Simulation summary

Crystal, Symmetry, Case, Method, Remark, Result
Mg3Zn2O5, "R-3m, No. 166", uniaxial strain ∥ [0001]: +3%, DFT-PBEsol, -, energy difference ΔE with respect to the unstrained lattice 7.530 meV/atom; uniaxial stress (tension positive) 8.559 GPa
RbZn4As3, "P4/mmm, No. 123", "ε = +1.6% along [110], all other strain components zero", rev-vdW-DF2, -, energy difference ΔE with respect to the unstrained lattice 1.075 meV/atom; uniaxial stress (tension positive) 0.924 GPa
CrNbN2, "P4/mmm, No. 123", "ε = +1.6% along [001], all other strain components zero", MACE-MPA-0 (machine-learned potential), -, energy difference ΔE with respect to the unstrained lattice 3.250 meV/atom; uniaxial stress (tension positive) 6.186 GPa
PbO, "Pmn21, No. 31", "(010) biaxial strain, ε_∥ = +1.5%, ε_⊥ = 0", rev-vdW-DF2, -, energy difference ΔE with respect to the unstrained lattice 1.490 meV/atom; average in-plane stress (tensile positive) 1.113 GPa
NaLaHf2O6, "I-42m, No. 121", uniaxial strain ∥ [001]: +2%, DFT-PBEsol, doubtful, energy difference ΔE with respect to the unstrained lattice 4.636 meV/atom
Sn2Si3Ge5, "Imm2, No. 44", "ε = +3% along [010], all other strain components zero", DFT (LDA), -, energy difference ΔE with respect to the unstrained lattice 9.098 meV/atom; uniaxial stress (tension positive) 4.104 GPa
HfZrN, "Cmmm, No. 65", (100) in-plane biaxial strain of -0.8%, MACE-MPA-0 (machine-learned potential), -, energy difference ΔE with respect to the unstrained lattice 2.309 meV/atom; average in-plane stress (tensile positive) -2.946 GPa
CrN, "I4/mmm, No. 139", (100) in-plane biaxial strain of -2.4%, MACE-MPA-0 (machine-learned potential), -, energy difference ΔE with respect to the unstrained lattice 6.434 meV/atom; average in-plane stress (tensile positive) -5.606 GPa
TaNbMo4P6, "Cm, No. 8", "(100) biaxial strain, ε_∥ = -4.5%, ε_⊥ = 0", DFT-r2SCAN, -, energy difference ΔE with respect to the unstrained lattice 115.9 meV/atom; average in-plane stress (tensile positive) -30.66 GPa
Fe2Co3Ag3, "P4mm, No. 99", uniaxial strain ∥ [100]: -1.2%, EAM (force field), -, energy difference ΔE with respect to the unstrained lattice 0.583 meV/atom; uniaxial stress (tension positive) -1.120 GPa
CSi9, Cm, -3.6% uniaxial strain along [001], SevenNet-0 (machine-learned potential), -, energy difference ΔE with respect to the unstrained lattice 9.118 meV/atom; uniaxial stress (tension positive) -4.431 GPa
cubic WO3, -, uniaxial strain ∥ [001]: -4.5%, DFT-PBE, -, energy difference ΔE with respect to the unstrained lattice 63.02 meV/atom; uniaxial stress (tension positive) -34.46 GPa